{"compound": "Ga2CuRu", "space_group": "P4/mmm", "system": "in the unit cell of RuIrGa2", "method": "r2SCAN", "N(E) within ~0.2 eV of E_F [states/eV per atom]": 0.432}